[r2SCAN ΔSCF on r2SCAN+rVV10 geometries] fluorinated monoclinic HfO2(001) with 7.6 × 10¹⁴ bridging F atoms/cm², Cl atom (bonded to Ti; Cl-Ti 2.19 Å) of intact adsorbed TiCl4, coverage 0.95 per nm² (remark: not checked against measurements; one of several forms of this termination; the surface is metastable, as it has a lower form): chemical shift ΔEb of the chlorine 2p3/2 binding energy relative to chlorine bonded to titanium in TiCl4 vapour = -1.66 eV, initial-state contribution to the chlorine 2p3/2 chemical shift from chlorine bonded to titanium in TiCl4 vapour = -0.50 eV, final-state relaxation contribution to the Cl 2p3/2 chemical shift from chlorine bonded to titanium in the free TiCl4 molecule = -1.16 eV
[rev-vdW-DF2] α-cristobalite SiO2(101) with 4.9 single silanols per nm², band of the Si-O stretch of OH bonded to Hf and Si (one mode per cell) at the reacting site after the step O-HfCl3* + MeNH2 → O-HfCl2(NHMe)* + HCl (earlier: HfCl4 binds at O-H and loses Cl as HCl), 1.6 nm² cell (remark: the product may have lower forms): d_avg of the bonds involved in the stretching mode = 1.685 Å